Computed values

| Formula | Space group | System | Theory | Remark | Result |
|---|---|---|---|---|---|
| rhombohedral Al1 Ga4 In2 P7 | R3m, rhombohedral | - | DFT (PBEsol) | - | effective mass of electrons 0.11 m_0 |
| tetragonal C2 Mn2 Y1 | I4/mmm, tetragonal | at the lattice parameters of YMn₂B₂ | DFT (r2SCAN) | - | magnetization M 0.50 Bohr magnetons per atom |
| Mg2CdPbSeTe3 | Pm | - | DFT (PBEsol) | - | effective mass of electrons 0.25 m_0 |
| orthorhombic ordered Hf₀.₇₅Zr₀.₂₅Ru | Fmmm, orthorhombic | - | DFT (r2SCAN) | - | E_f -0.83 eV atom⁻¹ |
| BaTaO3 | P63/mmc | - | SevenNet-l3i5 (machine-learned potential) | - | E_f -2.82 eV atom⁻¹ |
| trigonal Co6 Ge2 Sc3 U1 | P3m1, trigonal | +1% equibiaxial strain in (0001) | DFT (r2SCAN) | - | cell volume per atom 14.1 Å3/atom |
| In6NPAs4 | Pm | - | MACE-MPA-0 (machine-learned potential) | - | minimum optical phonon frequency ω_min at the Γ point (imaginary modes negative) 39.54 cm⁻¹ |
| Sn3WTe2S2Se4 | Pm | - | DFT-LDA | doubtful: it includes the strain energy of another functional's geometry | E_f -0.24 eV atom⁻¹ |
| tetragonal Fe2 Ni3 Pt1 Re4 | P4mm, tetragonal | - | vdW-DF-cx | - | magnetization M 0.42 Bohr magnetons per atom |
| monoclinic ordered Ga₀.₈₇₅Al₀.₁₂₅As₀.₂₅Sb₀.₇₅ | Pm, monoclinic | +1.6% equibiaxial strain in (001) | DFT (PBEsol) | - | strain energy per atom 3.212 meV/atom; half-trace of the in-plane stress tensor (compression negative) 1.242 GPa |
| SrRuFeO6 | P312 | - | hybrid DFT (HSE06) | - | magnetization M 0.67 Bohr magnetons per atom |
| Ru3Mo4 | I4/mmm | - | vdW-DF-cx | - | electronic density of states near the Fermi level (within about 0.2 eV) 1.261 states/eV per atom |
| hexagonal As2 Ni1 Ti6 | P6̄2m, hexagonal | - | DFT (r2SCAN) | doubtful: it includes the strain energy of another functional's geometry | E_f -0.75 eV atom⁻¹ |
| cubic Al1 Cu1 F4 | P4̄3m, cubic | - | GW (G0W0@LDA) | - | calculated electronic band gap 4.12 eV |
| VF3 | Pm-3m | spins up-down-up-down | DFT (PBEsol) | - | electronic density of states near the Fermi level (within about 0.4 eV) 0.735 states/eV per atom; largest local magnetic moment (spin contribution) 1.749 Bohr magnetons; total energy difference ΔE relative to the FM-initialised state 49.94 meV per V atom |
| cubic Pb3 S4 Sn1 | Pm3̄m, cubic | - | PET-MAD-S 1.6 (machine-learned potential) | - | longitudinal acoustic velocity (polycrystalline average) 3.703 km/s; polycrystalline shear wave velocity 2.020 km/s; Debye temperature from elastic wave velocities 225.6 K |
| orthorhombic Ge2 Ir1 La1 Mg1 | F222, orthorhombic | ordered, space group F222 | optPBE-vdW | - | calculated electronic band gap 0.00 eV |
| Sn2Pb2SeTe3 | Cmmm | at 1 GPa | TM | - | cell volume per atom 30.6 Å3/atom |
| triclinic C₇H₁₀NO₅P | P1̄, triclinic | at 2 gigapascals | r2SCAN+D3(BJ)-ATM | - | mh* (harmonic average over directions) 1.964 m_0 |
| I2Br | C2 | - | rev-vdW-DF2 | - | calculated electronic band gap 1.01 eV |
| YNi3Si2 | P6/mmm | on the lattice of YRh3Si2 | DFT (PBEsol) | - | magnetization M 0.00 Bohr magnetons per atom |
| monoclinic Ba4 Sb5 Sn2 | P2/m, monoclinic | - | DFT (r2SCAN) | - | cell volume per atom 36.3 Å3/atom |
| monoclinic Hf2 O8 Ta1 Ti1 | C2/m, monoclinic | - | DFT (r2SCAN) | - | largest local magnetic moment (spin contribution) 0.847 Bohr magnetons |
| NaMg5 | P6/mmm | - | BLYP | without LO-TO splitting | top zone-centre optical mode 319 cm⁻¹ |